DFT results

mBJ predicts that AlZnScO4 in R3m (remark: doubtful) has an electron band mass of 2.57 m_e.
r2SCAN meta-GGA gives Rb2AgInBr4 in P2/m (remark: doubtful) an electron band mass of 0.82 m_e.
DFT (PBEsol) gives SrMgO2 in P3121 an electron band mass of 0.38 m_e.
r2SCAN+rVV10 gives In3Sc2LaN6 in P3m1 an electron band mass of 0.65 m_e.